Calculated properties

Formula  Case  Method  Remark  Result
bare TiN(100)  reaction AlH3(NMe3) → AlH3* + NMe3* (AlH3(NMe3) = trihydrido(trimethylamine)aluminium) at a full inhibitor layer of aniline (bound by aniline → C6H6N* + ½ H2; 4.5 per nm²), 1.78 nm² cell  optB88-vdW//r2SCAN+rVV10  not checked against measurements; a higher saddle may lie on the way; from a constrained structure, not a true saddle; its electronic state is in doubt; the inhibitors move aside, over an unknown barrier  barrier height measured from the adsorbed state 2.67 eV
amorphous HfO2 with 6.7 OH per nm²  reaction C8H17S* + H2O → OctSH + OH* at a full inhibitor layer of 1-octanethiol (bound by OctSH + OH* → C8H17S* + H2O; 4.2 per nm²), 1.19 nm² cell  ωB97M-V//r2SCAN+rVV10  r2SCAN+rVV10 missed its lab check on layers' densities and losses; one patch of a glass that a learned potential made  barrier height measured from the adsorbed state 1.00 eV; ETS relative to the separated reactants -0.16 eV; reaction energy before product desorption, relative to the separated reactants -1.59 eV; reaction energy between isolated reactants and isolated products 0.38 eV; energy cost of desorbing the volatile by-product 1.97 eV